Computed values

tetragonal BaGa2Ge2 (I4/mmm, #139), (1 0 0) surface plane, 4.5 Å slab by WC -> E_vac − EF 3.6 eV
monoclinic As3Ga5NP (Cm, #8), (0 1 0) surface plane, 5.7 Å slab by r2SCAN+D3(BJ)+SOC (remark: doubtful: it includes the strain energy of another functional's geometry) -> surface energy 0.9 J/m²
tetragonal CCeMo2Si2 (P4/mmm, #123) by HSE -> density of states N(E) averaged over approximately EF ± 0.4 eV 0.547 states/eV per atom
wurtzite GaP, Br_P, substituted fraction x = 1/18 by r2SCAN+SOC (remark: doubtful: it includes the strain energy of another functional's geometry) -> substitution energy E_sub 2.6 eV